Computed values

Crystal & Case & Functional & Remark & Thermodynamically stable charge state for E_F at the GaN valence band maximum [e] & Stable defect charge state at E_F = E_C of GaN [e] \\
\hline
an N dangling bond (backed by three Ga) with added F near the interface of SiO2 on the polar faces of GaN & 1.0 Å into the GaN from interface 2, the N face, (000-1), of GaN against SiO2 & HISS & one site in one model; shallow levels aren't counted; a lower structure may be missing; the passivant doesn't stay bonded at the defect; the defect moves or rebonds away from this site & 0.00 & -2 \\
N vacancy with 2 H atoms added near the interface between Al₂O₃ and GaN(0001) & 6.2 Å deep in GaN, interface 2, N-face (000-1) GaN/Al₂O₃ & TASK & one site in one model; shallow levels aren't counted; the passivant doesn't stay bonded at the defect & 3 & -1 \\